1. polar orthorhombic hafnia (space group #29), pair made of substitutional Ti on the Hf site and the H interstitial (Ti_Hf–H_i), charge state 0, C1 symmetry: HSE06 at r2SCAN's lattice length of the defect's H-O bond 0.967 Å, H···O distance from the defect H atom to the nearest acceptor it points toward 2.067 Å